Relaxed structures from a DFT study of these cases:
- (cyclopentadienyl)tris(dimethylamido)hafnium adsorbed on Si(100)-(2×1), with one OH and one H on each dimer, and every OH on the same side of the row
- the reaction O-H* + HfCp(NMe2)3 → O-Hf(C5H5)(NMe2)2* + HNMe2 (HfCp(NMe2)3 = (cyclopentadienyl)tris(dimethylamido)hafnium) on Si(100)-(2×1), with one OH and one H on each dimer, and every OH on the same side of the row
- the reaction O-H* + HfCp(NMe2)3 → O-Hf(NMe2)3* + CpH (HfCp(NMe2)3 = (cyclopentadienyl)tris(dimethylamido)hafnium) on Si(100)-(2×1), with one OH and one H on each dimer, and every OH on the same side of the row

They can include metastable forms and reference structures, such as a clean host or a free molecule. Learned potentials proposed many of the starting structures, and made any amorphous part.

A slab (C11H47HfN3O4Si56), relaxed in r2SCAN+rVV10 with the first 32 atoms held:
122
Lattice="10.8715 0 0 0 10.8715 0 0 0 32.5" pbc="T T F"
H 0.806 0.806 6.006
H 6.239 0.804 6
H 1.912 1.912 6.006
H 7.35 1.914 6
H 3.524 3.524 6.006
H 8.957 3.522 6
H 4.63 4.63 6.006
H 10.068 4.632 6
H 0.804 6.239 6
H 6.242 6.242 6.006
H 7.348 7.348 6.006
H 1.914 7.35 6
H 3.522 8.957 6
H 8.959 8.959 6.006
H 4.632 10.068 6
H 10.066 10.066 6.006
Si 0 0 6.928
Si 5.436 0 6.928
Si 2.718 2.718 6.928
Si 8.154 2.718 6.928
Si 0 5.436 6.928
Si 5.436 5.436 6.928
Si 2.718 8.154 6.928
Si 8.154 8.154 6.928
Si 4.077 1.359 8.287
Si 9.513 1.359 8.287
Si 1.359 4.077 8.287
Si 6.795 4.077 8.287
Si 4.077 6.795 8.287
Si 9.513 6.795 8.287
Si 1.359 9.513 8.287
Si 6.795 9.513 8.287
Si 8.134 0.026 9.642
Si 5.463 2.698 9.645
Si 10.845 2.739 9.646
Si 8.177 5.406 9.644
Si 2.698 5.458 9.64
Si 0.024 8.135 9.643
Si 5.413 8.175 9.641
Si 2.73 10.856 9.647
Si 1.342 1.359 10.936
Si 4.08 4.083 10.919
Si 6.794 6.787 10.914
Si 9.519 9.524 10.92
Si 6.811 1.369 11.081
Si 9.504 4.062 11.089
Si 1.358 6.788 11.074
Si 4.077 9.518 11.069
Si 2.72 2.723 12.23
Si 5.45 5.426 12.249
Si 8.171 8.139 12.212
Si 10.857 0.003 12.277
Si 5.452 0.002 12.454
Si 8.166 2.701 12.521
Si 0.002 5.419 12.468
Si 2.723 8.15 12.458
Si 4.023 1.432 13.691
Si 1.426 3.999 13.726
Si 4.148 6.732 13.711
Si 9.45 6.853 13.702
Si 6.888 9.438 13.677
Si 1.295 9.559 13.717
Si 9.586 1.275 13.818
Si 6.722 4.139 13.756
Si 2.259 0.472 14.897
Si 4.88 3.241 14.928
Si 3.193 4.963 14.94
Si 7.645 5.967 14.921
Si 5.938 7.68 14.917
Si 10.381 8.624 14.932
Si 0.567 2.199 14.989
Si 8.641 10.306 14.996
H 7.437 2.217 16.186
H 2.691 0.081 16.274
H 5.151 2.867 16.347
H 8.02 5.665 16.336
H 10.751 8.214 16.322
O 0.299 2.716 16.533
O 2.748 5.409 16.483
O 5.481 8.128 16.458
O 8.068 10.477 16.533
H 8.888 3.086 16.709
H 3.266 6.13 16.854
H 6.063 8.789 16.854
C 7.915 2.723 17.038
H 8.27 0.386 17.119
H 0.334 2.088 17.294
H 7.28 3.585 17.286
H 0.53 10.533 17.326
H 6.175 0.926 17.747
H 9.276 4.928 18.116
H 2.397 1.144 18.17
N 8.053 1.807 18.166
H 9.943 10.428 18.316
C 0.141 10.653 18.346
C 6.724 1.363 18.591
H 0.911 4.277 18.707
N 0.396 1.125 18.869
H 6.115 2.198 18.97
H 0.625 9.887 18.966
C 1.822 1.322 19.087
C 9.622 4.579 19.076
H 6.806 0.606 19.372
H 2.028 2.338 19.418
C 0.08 4.24 19.396
Hf 9.585 2.082 19.572
H 2.202 0.626 19.848
C 8.822 4.366 20.227
H 7.756 4.533 20.294
C 0.109 3.818 20.749
H 10.599 10.383 21.038
N 8.974 0.841 21.059
H 0.978 3.482 21.295
C 9.666 3.906 21.267
H 7.272 2.02 21.453
C 9.709 10.601 21.627
H 9.093 9.69 21.659
H 7.11 0.324 21.91
C 7.816 1.166 21.866
H 9.361 3.649 22.27
H 10.028 10.814 22.658
H 8.096 1.415 22.902

A slab (C11H47HfN3O4Si56), relaxed in r2SCAN+rVV10 with the first 32 atoms held:
122
Lattice="10.8715 0 0 0 10.8715 0 0 0 32.5" pbc="T T F"
H 0.806 0.806 6.006
H 6.239 0.804 6
H 1.912 1.912 6.006
H 7.35 1.914 6
H 3.524 3.524 6.006
H 8.957 3.522 6
H 4.63 4.63 6.006
H 10.068 4.632 6
H 0.804 6.239 6
H 6.242 6.242 6.006
H 7.348 7.348 6.006
H 1.914 7.35 6
H 3.522 8.957 6
H 8.959 8.959 6.006
H 4.632 10.068 6
H 10.066 10.066 6.006
Si 0 0 6.928
Si 5.436 0 6.928
Si 2.718 2.718 6.928
Si 8.154 2.718 6.928
Si 0 5.436 6.928
Si 5.436 5.436 6.928
Si 2.718 8.154 6.928
Si 8.154 8.154 6.928
Si 4.077 1.359 8.287
Si 9.513 1.359 8.287
Si 1.359 4.077 8.287
Si 6.795 4.077 8.287
Si 4.077 6.795 8.287
Si 9.513 6.795 8.287
Si 1.359 9.513 8.287
Si 6.795 9.513 8.287
Si 8.129 0.023 9.642
Si 5.451 2.696 9.645
Si 10.849 2.742 9.646
Si 8.181 5.416 9.643
Si 2.696 5.456 9.646
Si 0.022 8.123 9.64
Si 5.414 8.177 9.645
Si 2.741 10.857 9.644
Si 1.363 1.367 10.926
Si 4.067 4.07 10.931
Si 6.8 6.796 10.921
Si 9.507 9.5 10.909
Si 6.79 1.361 11.077
Si 9.518 4.084 11.083
Si 1.356 6.787 11.082
Si 4.08 9.52 11.077
Si 5.461 5.412 12.229
Si 8.158 8.15 12.25
Si 0.015 10.841 12.21
Si 2.706 2.725 12.275
Si 5.44 0.002 12.484
Si 8.156 2.717 12.465
Si 0.01 5.428 12.499
Si 2.722 8.152 12.461
Si 9.597 1.27 13.659
Si 4.011 1.43 13.737
Si 6.737 4.136 13.741
Si 4.162 6.717 13.677
Si 9.45 6.867 13.734
Si 6.872 9.45 13.74
Si 1.296 9.572 13.718
Si 1.418 4.005 13.795
Si 2.213 0.495 14.932
Si 4.928 3.229 14.95
Si 7.653 5.946 14.941
Si 5.924 7.641 14.928
Si 10.372 8.666 14.94
Si 8.672 10.396 14.944
Si 0.456 2.173 14.964
Si 3.238 4.968 14.952
H 2.603 0.08 16.317
H 10.743 8.301 16.344
O 10.625 2.42 16.423
H 5.283 2.864 16.357
H 8.008 5.604 16.353
O 2.84 5.478 16.488
O 5.349 7.984 16.462
O 8.181 10.809 16.474
H 3.386 6.198 16.822
H 8.653 0.642 16.948
H 5.881 8.595 16.979
H 7.729 2.987 17.125
H 0.221 2.596 17.296
H 2.504 3.086 17.579
H 9.041 3.759 17.999
H 0.935 10.407 17.986
H 6.606 1.059 18.102
C 8.129 3.176 18.132
H 0.874 4.806 18.07
H 2.315 1.456 18.244
C 2.204 2.515 18.469
H 9.262 9.776 18.502
H 7.395 3.799 18.666
N 8.385 1.932 18.846
N 0.834 2.832 18.857
C 7.141 1.21 19.048
C 0.71 4.286 19.021
C 0.466 10.424 18.96
C 9.995 10.081 19.234
H 2.917 2.781 19.264
H 10.596 4.557 19.403
H 7.323 0.231 19.491
H 6.467 1.765 19.719
H 1.456 4.662 19.734
Hf 10.199 1.691 19.765
C 1.084 10.792 20.182
H 2.108 0.241 20.305
C 9.775 10.256 20.62
H 8.847 10.091 21.147
C 0.12 10.689 21.208
H 7.801 3.104 21.268
N 9.869 2.824 21.422
H 1.049 2.756 21.883
C 8.618 3.307 21.961
H 8.653 4.393 22.138
H 0.274 0.039 22.254
C 0.104 3.105 22.312
H 0.209 4.185 22.491
H 8.375 2.833 22.925
H 10.854 2.621 23.294

A slab (C11H47HfN3O4Si56), relaxed in r2SCAN+rVV10 with the first 32 atoms held:
122
Lattice="10.8715 0 0 0 10.8715 0 0 0 32.5" pbc="T T F"
H 0.806 0.806 6.006
H 6.239 0.804 6
H 1.912 1.912 6.006
H 7.35 1.914 6
H 3.524 3.524 6.006
H 8.957 3.522 6
H 4.63 4.63 6.006
H 10.068 4.632 6
H 0.804 6.239 6
H 6.242 6.242 6.006
H 7.348 7.348 6.006
H 1.914 7.35 6
H 3.522 8.957 6
H 8.959 8.959 6.006
H 4.632 10.068 6
H 10.066 10.066 6.006
Si 0 0 6.928
Si 5.436 0 6.928
Si 2.718 2.718 6.928
Si 8.154 2.718 6.928
Si 0 5.436 6.928
Si 5.436 5.436 6.928
Si 2.718 8.154 6.928
Si 8.154 8.154 6.928
Si 4.077 1.359 8.287
Si 9.513 1.359 8.287
Si 1.359 4.077 8.287
Si 6.795 4.077 8.287
Si 4.077 6.795 8.287
Si 9.513 6.795 8.287
Si 1.359 9.513 8.287
Si 6.795 9.513 8.287
Si 8.132 0.026 9.643
Si 5.462 2.705 9.644
Si 10.848 2.739 9.643
Si 8.167 5.41 9.645
Si 2.698 5.46 9.645
Si 0.031 8.136 9.641
Si 5.41 8.175 9.644
Si 2.735 10.843 9.643
Si 1.35 1.348 10.92
Si 4.087 4.089 10.927
Si 6.775 6.783 10.925
Si 9.525 9.523 10.915
Si 6.799 1.369 11.078
Si 9.506 4.071 11.077
Si 1.369 6.804 11.081
Si 4.07 9.506 11.083
Si 2.748 2.685 12.207
Si 8.183 8.125 12.195
Si 10.864 0.006 12.269
Si 5.419 5.446 12.291
Si 5.435 0.003 12.455
Si 8.156 2.717 12.495
Si 0.009 5.43 12.451
Si 2.726 8.148 12.508
Si 1.453 3.986 13.642
Si 6.884 9.427 13.632
Si 4.015 1.418 13.729
Si 6.724 4.143 13.747
Si 9.451 6.847 13.703
Si 1.292 9.589 13.741
Si 9.577 1.298 13.779
Si 4.132 6.732 13.824
Si 0.52 2.264 14.946
Si 7.664 5.942 14.938
Si 5.991 7.691 14.937
Si 10.354 8.647 14.913
Si 8.621 10.331 14.926
Si 2.215 0.515 14.953
Si 4.93 3.211 14.954
Si 3.173 4.88 14.972
H 2.607 0.122 16.343
H 8.045 5.601 16.342
H 10.674 8.255 16.316
O 0.089 2.823 16.449
H 5.288 2.828 16.354
O 2.502 5.06 16.48
O 5.678 8.267 16.468
O 7.982 10.578 16.454
H 6.258 8.993 16.736
H 0.656 3.531 16.783
H 2.163 8.319 16.935
H 8.531 0.187 17.083
H 2.764 5.795 17.053
H 0.222 0.164 17.258
C 2.234 7.818 17.891
H 4.48 10.215 17.996
H 1.976 1.725 18.059
H 4.433 7.611 18.168
H 10.578 9.716 18.327
C 0.11 10.727 18.313
C 3.436 7.445 18.547
H 0.101 7.571 18.502
C 1.149 7.444 18.725
H 10.233 0.531 18.759
H 5.261 0.694 18.826
H 5.996 9.952 18.882
C 5.033 10.491 18.9
N 1.364 10.81 19.027
C 1.822 1.321 19.069
H 2.761 1.399 19.618
H 1.077 1.966 19.559
C 3.084 6.849 19.785
C 1.676 6.847 19.89
Hf 2.441 9.317 19.927
N 4.269 10.195 20.094
H 3.781 6.465 20.516
H 1.101 6.469 20.722
H 5.226 0.782 21.282
C 4.99 10.578 21.287
H 5.947 10.042 21.375
H 0.649 0.254 21.643
N 1.807 9.388 21.861
H 4.395 10.367 22.176
C 0.922 10.398 22.408
H 2.845 7.666 22.486
H 10.868 9.952 22.802
C 2.158 8.418 22.876
H 1.399 0.065 23.24
H 1.271 7.896 23.27
H 2.653 8.9 23.733

A slab (C11H47HfN3O4Si56), relaxed in r2SCAN+rVV10 with the first 32 atoms held:
122
Lattice="10.8715 0 0 0 10.8715 0 0 0 32.5" pbc="T T F"
H 0.806 0.806 6.006
H 6.239 0.804 6
H 1.912 1.912 6.006
H 7.35 1.914 6
H 3.524 3.524 6.006
H 8.957 3.522 6
H 4.63 4.63 6.006
H 10.068 4.632 6
H 0.804 6.239 6
H 6.242 6.242 6.006
H 7.348 7.348 6.006
H 1.914 7.35 6
H 3.522 8.957 6
H 8.959 8.959 6.006
H 4.632 10.068 6
H 10.066 10.066 6.006
Si 0 0 6.928
Si 5.436 0 6.928
Si 2.718 2.718 6.928
Si 8.154 2.718 6.928
Si 0 5.436 6.928
Si 5.436 5.436 6.928
Si 2.718 8.154 6.928
Si 8.154 8.154 6.928
Si 4.077 1.359 8.287
Si 9.513 1.359 8.287
Si 1.359 4.077 8.287
Si 6.795 4.077 8.287
Si 4.077 6.795 8.287
Si 9.513 6.795 8.287
Si 1.359 9.513 8.287
Si 6.795 9.513 8.287
Si 8.134 0.023 9.644
Si 5.463 2.703 9.644
Si 10.847 2.74 9.642
Si 8.169 5.412 9.644
Si 2.696 5.46 9.644
Si 0.028 8.137 9.646
Si 5.411 8.175 9.643
Si 2.736 10.842 9.642
Si 1.349 1.347 10.916
Si 4.085 4.088 10.922
Si 6.781 6.787 10.924
Si 9.522 9.522 10.927
Si 6.803 1.365 11.077
Si 9.509 4.076 11.076
Si 1.366 6.801 11.083
Si 4.068 9.502 11.081
Si 2.74 2.689 12.204
Si 8.176 8.127 12.216
Si 10.87 0.008 12.274
Si 5.42 5.449 12.275
Si 8.163 2.718 12.489
Si 0.007 5.431 12.461
Si 2.726 8.142 12.506
Si 5.437 10.868 12.451
Si 4.014 1.412 13.708
Si 1.453 3.987 13.654
Si 6.727 4.147 13.725
Si 9.45 6.848 13.725
Si 6.871 9.427 13.658
Si 1.296 9.581 13.744
Si 9.588 1.31 13.782
Si 4.134 6.72 13.81
Si 2.23 0.503 14.946
Si 4.939 3.201 14.921
Si 7.648 5.94 14.937
Si 10.347 8.665 14.922
Si 8.618 10.351 14.922
Si 0.55 2.247 14.959
Si 3.181 4.876 14.977
Si 5.969 7.679 14.951
H 2.615 0.143 16.346
H 5.339 2.781 16.298
H 7.996 5.581 16.344
H 10.646 8.323 16.344
O 0.191 2.745 16.505
O 2.509 5.111 16.462
O 5.629 8.194 16.501
O 8.007 10.63 16.456
H 0.745 3.472 16.825
H 6.168 8.943 16.786
H 8.55 0.292 17.043
H 3.023 5.05 17.324
H 1.582 7.836 17.358
H 9.918 4.764 17.515
H 10.671 6.353 17.625
H 5.44 4.624 17.795
H 3.727 2.828 17.968
C 10.246 5.543 18.215
H 4.107 7.785 18.168
C 1.908 7.939 18.381
H 9.338 5.919 18.715
C 5.061 5.01 18.752
H 5.261 6.08 18.782
C 3.25 7.891 18.816
C 3.408 3.286 18.914
N 3.642 4.732 18.918
H 2.347 3.062 19.045
H 10.427 3.05 19.09
N 0.332 5.017 19.173
H 5.655 4.528 19.542
C 1.081 8.11 19.517
H 0.002 8.171 19.513
H 3.961 2.789 19.722
C 10.639 3.841 19.823
Hf 2.107 5.834 19.799
C 3.259 8.031 20.223
H 9.69 4.081 20.327
H 0.453 3.44 20.571
C 1.918 8.167 20.658
H 4.131 8.017 20.862
H 4.195 4.367 21.626
N 2.231 5.092 21.688
H 1.592 8.281 21.682
H 0.287 5.775 22.107
C 3.395 4.546 22.346
C 1.156 5.352 22.622
H 3.164 3.589 22.839
H 0.821 4.428 23.115
H 3.784 5.222 23.124
H 1.455 6.057 23.413

A slab (C11H47HfN3O4Si56), relaxed in r2SCAN+rVV10 with the first 32 atoms held:
122
Lattice="10.8715 0 0 0 10.8715 0 0 0 32.5" pbc="T T F"
H 0.806 0.806 6.006
H 6.239 0.804 6
H 1.912 1.912 6.006
H 7.35 1.914 6
H 3.524 3.524 6.006
H 8.957 3.522 6
H 4.63 4.63 6.006
H 10.068 4.632 6
H 0.804 6.239 6
H 6.242 6.242 6.006
H 7.348 7.348 6.006
H 1.914 7.35 6
H 3.522 8.957 6
H 8.959 8.959 6.006
H 4.632 10.068 6
H 10.066 10.066 6.006
Si 0 0 6.928
Si 5.436 0 6.928
Si 2.718 2.718 6.928
Si 8.154 2.718 6.928
Si 0 5.436 6.928
Si 5.436 5.436 6.928
Si 2.718 8.154 6.928
Si 8.154 8.154 6.928
Si 4.077 1.359 8.287
Si 9.513 1.359 8.287
Si 1.359 4.077 8.287
Si 6.795 4.077 8.287
Si 4.077 6.795 8.287
Si 9.513 6.795 8.287
Si 1.359 9.513 8.287
Si 6.795 9.513 8.287
Si 8.133 0.025 9.644
Si 5.463 2.705 9.644
Si 10.846 2.738 9.644
Si 8.166 5.41 9.643
Si 2.698 5.461 9.644
Si 0.031 8.137 9.643
Si 5.409 8.176 9.644
Si 2.734 10.842 9.642
Si 1.349 1.346 10.919
Si 4.089 4.092 10.925
Si 6.776 6.782 10.924
Si 9.527 9.524 10.92
Si 6.8 1.367 11.078
Si 9.503 4.072 11.077
Si 1.371 6.804 11.082
Si 4.068 9.506 11.083
Si 2.747 2.687 12.2
Si 8.183 8.123 12.196
Si 10.868 0.006 12.277
Si 5.419 5.451 12.29
Si 0.007 5.429 12.447
Si 5.434 0.003 12.454
Si 8.153 2.717 12.497
Si 2.73 8.146 12.511
Si 1.454 3.987 13.633
Si 6.88 9.422 13.632
Si 4.012 1.42 13.722
Si 6.716 4.143 13.747
Si 9.451 6.843 13.705
Si 1.296 9.583 13.749
Si 9.579 1.306 13.785
Si 4.136 6.732 13.828
Si 0.541 2.258 14.944
Si 7.664 5.936 14.938
Si 5.996 7.687 14.948
Si 10.351 8.646 14.916
Si 8.62 10.332 14.914
Si 2.221 0.512 14.951
Si 4.915 3.217 14.951
Si 3.149 4.898 14.985
H 5.302 2.798 16.334
H 8.047 5.587 16.342
H 10.651 8.262 16.327
H 2.601 0.164 16.355
O 2.417 5.15 16.433
O 7.979 10.58 16.446
O 0.186 2.803 16.475
O 5.725 8.261 16.492
H 0.747 3.547 16.738
H 6.287 9.016 16.712
H 8.502 0.245 17.049
H 2.029 7.974 16.995
H 2.876 5.305 17.339
H 0.34 5.903 17.64
H 5.211 4.859 17.755
C 2.139 8.356 18
H 3.494 3.259 18.157
H 4.343 8.447 18.221
H 10.225 4.595 18.301
H 5.108 6.496 18.408
C 10.568 5.624 18.479
H 9.676 6.27 18.451
C 4.877 5.454 18.619
H 0.034 8.621 18.683
C 3.37 8.592 18.662
N 3.448 5.26 18.863
C 1.091 8.701 18.887
C 3.188 3.828 19.046
H 2.124 3.649 19.212
H 5.481 5.132 19.478
N 0.399 5.734 19.746
Hf 2.195 6.679 19.835
H 3.748 3.417 19.898
C 3.084 9.071 19.956
C 1.676 9.131 20.102
H 10.119 4.277 20.75
H 3.814 9.33 20.708
C 10.415 5.333 20.842
H 9.487 5.925 20.865
H 1.137 9.439 20.986
H 2.49 4.507 21.469
H 0.05 5.464 21.798
N 2.626 6.591 21.816
C 2.754 5.212 22.264
H 3.779 4.979 22.586
H 2.758 8.534 22.596
C 2.89 7.499 22.906
H 2.083 5.004 23.11
H 3.914 7.384 23.291
H 2.209 7.312 23.749

A slab (C11H47HfN3O4Si56), relaxed in r2SCAN+rVV10 with the first 32 atoms held:
122
Lattice="10.8715 0 0 0 10.8715 0 0 0 32.5" pbc="T T F"
H 0.806 0.806 6.006
H 6.239 0.804 6
H 1.912 1.912 6.006
H 7.35 1.914 6
H 3.524 3.524 6.006
H 8.957 3.522 6
H 4.63 4.63 6.006
H 10.068 4.632 6
H 0.804 6.239 6
H 6.242 6.242 6.006
H 7.348 7.348 6.006
H 1.914 7.35 6
H 3.522 8.957 6
H 8.959 8.959 6.006
H 4.632 10.068 6
H 10.066 10.066 6.006
Si 0 0 6.928
Si 5.436 0 6.928
Si 2.718 2.718 6.928
Si 8.154 2.718 6.928
Si 0 5.436 6.928
Si 5.436 5.436 6.928
Si 2.718 8.154 6.928
Si 8.154 8.154 6.928
Si 4.077 1.359 8.287
Si 9.513 1.359 8.287
Si 1.359 4.077 8.287
Si 6.795 4.077 8.287
Si 4.077 6.795 8.287
Si 9.513 6.795 8.287
Si 1.359 9.513 8.287
Si 6.795 9.513 8.287
Si 8.128 0.023 9.642
Si 5.451 2.691 9.645
Si 10.848 2.743 9.643
Si 8.182 5.419 9.643
Si 2.696 5.456 9.643
Si 0.017 8.126 9.645
Si 5.415 8.178 9.643
Si 2.744 10.858 9.643
Si 1.365 1.371 10.921
Si 4.065 4.066 10.927
Si 6.806 6.805 10.92
Si 9.499 9.505 10.919
Si 6.79 1.355 11.081
Si 9.518 4.083 11.081
Si 1.354 6.784 11.078
Si 4.084 9.521 11.076
Si 5.472 5.404 12.209
Si 0.021 10.847 12.207
Si 2.7 2.729 12.276
Si 8.145 8.164 12.27
Si 2.724 8.15 12.448
Si 8.157 2.716 12.463
Si 0.006 5.427 12.499
Si 5.442 10.868 12.495
Si 4.167 6.705 13.64
Si 9.595 1.268 13.66
Si 4.007 1.431 13.73
Si 6.738 4.135 13.734
Si 9.447 6.867 13.73
Si 1.295 9.563 13.706
Si 1.411 4.006 13.805
Si 6.857 9.45 13.791
Si 2.214 0.482 14.918
Si 4.928 3.229 14.938
Si 3.245 4.976 14.938
Si 7.661 5.935 14.943
Si 5.906 7.605 14.937
Si 10.378 8.658 14.939
Si 0.462 2.156 14.965
Si 8.689 10.395 14.955
H 2.579 0.072 16.307
H 5.256 2.852 16.345
H 8.043 5.581 16.343
H 10.76 8.297 16.338
O 8.314 0.036 16.492
O 10.692 2.369 16.489
O 2.879 5.544 16.459
O 5.25 7.86 16.455
H 3.471 6.252 16.747
H 8.874 0.758 16.809
H 5.737 8.424 17.063
H 0.449 2.559 17.201
H 2.805 2.655 17.156
H 7.292 3.165 17.341
H 4.852 0.733 17.407
H 5.701 5.035 17.381
H 6.176 10.515 17.783
H 4.477 9.986 18.015
C 5.175 10.834 18.116
C 2.508 2.609 18.196
C 7.115 3.009 18.417
C 5.655 4.874 18.472
H 2.224 0.424 18.561
H 7.23 1.946 18.63
N 5.796 3.475 18.813
H 2.54 4.749 18.782
H 4.708 5.281 18.828
C 2.218 1.435 18.939
H 7.908 3.559 18.947
H 6.465 5.477 18.91
C 2.403 3.721 19.072
N 5.212 0.474 19.471
Hf 4.418 2.312 19.807
H 6.702 10.018 20.151
C 1.952 1.824 20.271
C 2.065 3.233 20.35
H 5.043 9.447 20.392
C 5.681 10.346 20.401
H 1.713 1.155 21.085
H 6.864 2.747 21.214
H 1.923 3.834 21.236
H 5.689 10.744 21.416
N 4.843 2.529 21.788
C 6.244 2.753 22.113
H 6.393 3.721 22.615
H 6.624 1.973 22.789
H 3.003 2.321 22.784
C 4.054 2.511 22.998
H 4.124 3.465 23.542
H 4.401 1.726 23.687

A slab (H24O4Si56), relaxed in r2SCAN+rVV10 with the first 32 atoms held:
84
Lattice="10.8715 0 0 0 10.8715 0 0 0 32.5" pbc="T T F"
H 0.806 0.806 6.006
H 6.239 0.804 6
H 1.912 1.912 6.006
H 7.35 1.914 6
H 3.524 3.524 6.006
H 8.957 3.522 6
H 4.63 4.63 6.006
H 10.068 4.632 6
H 0.804 6.239 6
H 6.242 6.242 6.006
H 7.348 7.348 6.006
H 1.914 7.35 6
H 3.522 8.957 6
H 8.959 8.959 6.006
H 4.632 10.068 6
H 10.066 10.066 6.006
Si 0 0 6.928
Si 5.436 0 6.928
Si 2.718 2.718 6.928
Si 8.154 2.718 6.928
Si 0 5.436 6.928
Si 5.436 5.436 6.928
Si 2.718 8.154 6.928
Si 8.154 8.154 6.928
Si 4.077 1.359 8.287
Si 9.513 1.359 8.287
Si 1.359 4.077 8.287
Si 6.795 4.077 8.287
Si 4.077 6.795 8.287
Si 9.513 6.795 8.287
Si 1.359 9.513 8.287
Si 6.795 9.513 8.287
Si 8.131 0.023 9.644
Si 5.458 2.697 9.643
Si 10.849 2.741 9.644
Si 8.175 5.414 9.643
Si 2.695 5.459 9.644
Si 0.022 8.133 9.643
Si 5.413 8.177 9.644
Si 2.739 10.85 9.644
Si 1.357 1.358 10.922
Si 4.076 4.077 10.922
Si 6.793 6.794 10.922
Si 9.511 9.513 10.922
Si 6.796 1.361 11.079
Si 9.513 4.078 11.079
Si 1.36 6.796 11.079
Si 4.077 9.514 11.079
Si 2.728 2.706 12.24
Si 5.444 5.425 12.243
Si 8.163 8.141 12.24
Si 0.008 10.861 12.243
Si 8.158 2.715 12.478
Si 0.004 5.434 12.476
Si 2.722 8.151 12.478
Si 5.44 10.869 12.476
Si 9.584 1.28 13.724
Si 4.014 1.424 13.731
Si 1.431 3.997 13.716
Si 6.732 4.142 13.731
Si 4.148 6.716 13.723
Si 9.45 6.859 13.731
Si 6.866 9.432 13.716
Si 1.296 9.578 13.731
Si 2.218 0.502 14.942
Si 0.498 2.21 14.945
Si 4.936 3.221 14.942
Si 3.212 4.924 14.944
Si 7.655 5.938 14.941
Si 5.934 7.644 14.945
Si 10.372 8.656 14.941
Si 8.648 10.359 14.944
H 2.582 0.136 16.344
H 5.298 2.856 16.345
H 8.019 5.573 16.344
H 10.735 8.29 16.344
O 10.847 2.603 16.477
O 2.675 5.304 16.474
O 5.411 8.035 16.477
O 8.11 10.736 16.475
H 0.502 3.258 16.945
H 8.653 0.483 16.973
H 3.22 5.922 16.971
H 5.951 8.673 16.954

A slab (C9H40HfN2O4Si56), relaxed in r2SCAN+rVV10 with the first 32 atoms held:
112
Lattice="10.8715 0 0 0 10.8715 0 0 0 32.5" pbc="T T F"
H 0.806 0.806 6.006
H 6.239 0.804 6
H 1.912 1.912 6.006
H 7.35 1.914 6
H 3.524 3.524 6.006
H 8.957 3.522 6
H 4.63 4.63 6.006
H 10.068 4.632 6
H 0.804 6.239 6
H 6.242 6.242 6.006
H 7.348 7.348 6.006
H 1.914 7.35 6
H 3.522 8.957 6
H 8.959 8.959 6.006
H 4.632 10.068 6
H 10.066 10.066 6.006
Si 0 0 6.928
Si 5.436 0 6.928
Si 2.718 2.718 6.928
Si 8.154 2.718 6.928
Si 0 5.436 6.928
Si 5.436 5.436 6.928
Si 2.718 8.154 6.928
Si 8.154 8.154 6.928
Si 4.077 1.359 8.287
Si 9.513 1.359 8.287
Si 1.359 4.077 8.287
Si 6.795 4.077 8.287
Si 4.077 6.795 8.287
Si 9.513 6.795 8.287
Si 1.359 9.513 8.287
Si 6.795 9.513 8.287
Si 8.128 0.026 9.64
Si 5.44 2.706 9.649
Si 10.852 2.741 9.643
Si 8.179 5.417 9.643
Si 0.031 8.117 9.637
Si 5.413 8.175 9.643
Si 2.743 10.854 9.644
Si 2.697 5.457 9.651
Si 1.372 1.372 10.924
Si 6.791 6.792 10.921
Si 9.516 9.501 10.891
Si 4.062 4.08 10.955
Si 6.78 1.365 11.068
Si 9.526 4.088 11.076
Si 1.364 6.788 11.093
Si 4.072 9.506 11.078
Si 8.166 8.152 12.22
Si 0.031 10.831 12.193
Si 2.694 2.73 12.297
Si 5.449 5.431 12.261
Si 8.151 2.728 12.441
Si 5.426 -0.001 12.467
Si 0.019 5.423 12.505
Si 2.73 8.141 12.491
Si 9.579 1.257 13.604
Si 4.003 1.415 13.739
Si 6.751 4.139 13.739
Si 9.447 6.871 13.708
Si 6.871 9.446 13.693
Si 1.294 9.572 13.73
Si 1.417 4.014 13.84
Si 4.155 6.713 13.752
Si 2.193 0.505 14.949
Si 0.408 2.153 14.932
Si 4.965 3.189 14.937
Si 7.665 5.956 14.934
Si 5.947 7.678 14.94
Si 10.347 8.672 14.921
Si 8.653 10.398 14.899
Si 3.283 4.918 15.029
H 5.321 2.814 16.344
H 8.088 5.611 16.326
H 10.679 8.316 16.335
O 8.203 0.021 16.423
H 2.546 0.142 16.359
O 10.478 2.311 16.395
O 5.491 8.172 16.465
O 3.065 5.308 16.589
H 8.743 0.75 16.756
H 6.049 8.853 16.855
H 0.093 2.567 17.185
H 2.635 8.794 17.505
H 5.53 6.008 17.588
H 1.955 2.576 17.689
H 0.259 4.707 17.732
H 1.512 7.445 17.652
H 6.535 4.561 17.799
C 2.178 8.1 18.225
C 5.986 5.347 18.335
C 1.747 3.231 18.526
C 0.885 4.362 18.544
Hf 3.161 5.343 18.565
H 6.718 5.959 18.882
N 3.184 7.331 18.926
H 1.547 8.689 18.911
H 4.563 8.913 19.066
N 4.983 4.785 19.23
C 4.068 8.163 19.703
H 6.087 3.073 19.79
C 2.418 3.175 19.762
C 1.032 4.997 19.8
H 3.159 2.44 20.035
H 0.516 5.888 20.123
C 5.596 3.952 20.235
H 4.841 7.558 20.179
C 1.992 4.27 20.547
H 3.529 8.712 20.49
H 6.369 4.508 20.784
H 4.859 3.606 20.958
H 2.334 4.513 21.542
